Within PET-MAD-S 1.6 (machine-learned potential), monoclinic PbSi3C4 (space group Cm) is found to have a mean atomic volume of 12.2 Å^3/atom.